DFT results

r²SCAN gives Fe₂Ge (#139) a volume-normalized absorption cross section of a small nanosphere in water (400–700 nm) of 18 μm²/μm³ and a volume-normalized absorption cross section of a small nanosphere in water (700–1350 nm) of 5.3 μm²/μm³.
r²SCAN gives YPdZn (#62) a volume-normalized absorption cross section of a small nanosphere in water (400–700 nm) of 23 μm²/μm³ and a volume-normalized absorption cross section of a small nanosphere in water (700–1350 nm) of 4.7 μm²/μm³.
r²SCAN gives Sr₂RhCu₃Ga₄ (#115) a volume-normalized absorption cross section of a small nanosphere in water (400–700 nm) of 26 μm²/μm³ and a volume-normalized absorption cross section of a small nanosphere in water (700–1350 nm) of 4.1 μm²/μm³.
r²SCAN predicts that Ca₂TiRh₄As₃ (#115) has a volume-normalized absorption cross section of a small nanosphere in water (400–700 nm) of 15 μm²/μm³ and a volume-normalized absorption cross section of a small nanosphere in water (700–1350 nm) of 6.1 μm²/μm³.
r²SCAN predicts that Y₃Ag (#62) has a volume-normalized absorption cross section of a small nanosphere in water (400–700 nm) of 22 μm²/μm³ and a volume-normalized absorption cross section of a small nanosphere in water (700–1350 nm) of 5.2 μm²/μm³.
r²SCAN gives ScRuZn (#107) a volume-normalized absorption cross section of a small nanosphere in water (400–700 nm) of 9.5 μm²/μm³ and a volume-normalized absorption cross section of a small nanosphere in water (700–1350 nm) of 4.2 μm²/μm³.
r²SCAN gives Mg₃Rh₂ (#127) a volume-normalized absorption cross section of a small nanosphere in water (400–700 nm) of 20 μm²/μm³ and a volume-normalized absorption cross section of a small nanosphere in water (700–1350 nm) of 4.7 μm²/μm³.
r²SCAN gives Y₄Co₃Ge₈ (#25) a volume-normalized absorption cross section of a small nanosphere in water (400–700 nm) of 13 μm²/μm³ and a volume-normalized absorption cross section of a small nanosphere in water (700–1350 nm) of 8.2 μm²/μm³.
r²SCAN predicts that Ta₂RuRh (#12) has a volume-normalized absorption cross section of a small nanosphere in water (400–700 nm) of 9.7 μm²/μm³ and a volume-normalized absorption cross section of a small nanosphere in water (700–1350 nm) of 3.9 μm²/μm³.
r²SCAN gives CaAlGe (#187) a volume-normalized absorption cross section of a small nanosphere in water (400–700 nm) of 14 μm²/μm³ and a volume-normalized absorption cross section of a small nanosphere in water (700–1350 nm) of 10 μm²/μm³.
r²SCAN predicts that Ni₂RuZn (#123) has a volume-normalized absorption cross section of a small nanosphere in water (400–700 nm) of 11 μm²/μm³ and a volume-normalized absorption cross section of a small nanosphere in water (700–1350 nm) of 3.3 μm²/μm³.
r2SCAN+rVV10 predicts that AgGe2SbTe4 (Fmm2) has a volume-normalized absorption cross section of a small nanosphere in water (400–700 nm) of 8.9 μm²/μm³ and a volume-normalized absorption cross section of a small nanosphere in water (700–1350 nm) of 1.8 μm²/μm³.
r²SCAN gives MgTa₆C₃S₆ (#12) a volume-normalized absorption cross section of a small nanosphere in water (400–700 nm) of 13 μm²/μm³ and a volume-normalized absorption cross section of a small nanosphere in water (700–1350 nm) of 13 μm²/μm³.
r²SCAN gives SrPd₂Al₉ (#191) a volume-normalized absorption cross section of a small nanosphere in water (400–700 nm) of 9.3 μm²/μm³ and a volume-normalized absorption cross section of a small nanosphere in water (700–1350 nm) of 4.0 μm²/μm³.
r²SCAN gives Nb2Co2Pd (P4/mbm) a volume-normalized absorption cross section of a small nanosphere in water (400–700 nm) of 8.1 μm²/μm³ and a volume-normalized absorption cross section of a small nanosphere in water (700–1350 nm) of 3.7 μm²/μm³.
r²SCAN predicts that Ti₅Si₂Sb (#140) has a volume-normalized absorption cross section of a small nanosphere in water (400–700 nm) of 16 μm²/μm³ and a volume-normalized absorption cross section of a small nanosphere in water (700–1350 nm) of 6.3 μm²/μm³.
r²SCAN predicts that Sc₄Ru₅Ga (#123) has a volume-normalized absorption cross section of a small nanosphere in water (400–700 nm) of 16 μm²/μm³ and a volume-normalized absorption cross section of a small nanosphere in water (700–1350 nm) of 8.4 μm²/μm³.
r²SCAN gives ThRuAsN (#129) a volume-normalized absorption cross section of a small nanosphere in water (400–700 nm) of 13 μm²/μm³ and a volume-normalized absorption cross section of a small nanosphere in water (700–1350 nm) of 2.6 μm²/μm³.
r2SCAN+U+rVV10 gives Cs₂TlCu₂Cl₆ (#12) a volume-normalized absorption cross section of a small nanosphere in water (400–700 nm) of 4.3 μm²/μm³ and a volume-normalized absorption cross section of a small nanosphere in water (700–1350 nm) of 9.8 μm²/μm³.
r²SCAN gives MgNi5Ga2 (I4/mmm) a volume-normalized absorption cross section of a small nanosphere in water (400–700 nm) of 25 μm²/μm³ and a volume-normalized absorption cross section of a small nanosphere in water (700–1350 nm) of 6.1 μm²/μm³.
r²SCAN predicts that LaAg3Al2 (P6/mmm) has a volume-normalized absorption cross section of a small nanosphere in water (400–700 nm) of 22 μm²/μm³ and a volume-normalized absorption cross section of a small nanosphere in water (700–1350 nm) of 6.3 μm²/μm³.
r²SCAN gives Zr₂Pd₄In₃ (#164) a volume-normalized absorption cross section of a small nanosphere in water (400–700 nm) of 13 μm²/μm³ and a volume-normalized absorption cross section of a small nanosphere in water (700–1350 nm) of 6.2 μm²/μm³.
r²SCAN predicts that Zr₃Ir₅ (#65) has a volume-normalized absorption cross section of a small nanosphere in water (400–700 nm) of 9.5 μm²/μm³ and a volume-normalized absorption cross section of a small nanosphere in water (700–1350 nm) of 4.1 μm²/μm³.
r²SCAN predicts that Mg₄Pt₂Zn (#166) has a volume-normalized absorption cross section of a small nanosphere in water (400–700 nm) of 19 μm²/μm³ and a volume-normalized absorption cross section of a small nanosphere in water (700–1350 nm) of 2.9 μm²/μm³.